When a surface Si atom (bonded to F and Si, and to O and Ru of the adsorbate; 0.8 Å below the adsorbate-free surface's top heavy atom) beside reacted RuO4 (split into O2Ru (on Si) and 2 × O (on Si)) on Si(100)-(2×1), with one F on each dimer atom (coverage 0.85 per nm²) is calculated with r2SCAN on r2SCAN+rVV10 geometries (remark: other products may be lower), the Bader atomic charge q(Si) in the electronic ground state is 2.01 e and the final-state Bader charge of Si, including the core-hole charge is 1.37 e.